Simulation summary

When the band of the antisymmetric C-H stretch of CH3 bonded to Si (6 modes per cell) at the reacting site before the step O-SiMe3* + SiH2(NEt2)2 → O-SiH2(NEt2)* + SiMe3(NEt2) (earlier: SiMe3(NMe2) binds at O-H and loses NMe2 as HNMe2) on α-cristobalite SiO2(101) with 4.9 single silanols per nm² (1.6 nm² cell) is calculated with PBEsol (remark: not checked against measurements), the surface-normal component of the infrared intensity per cell is 7.7 km/mol.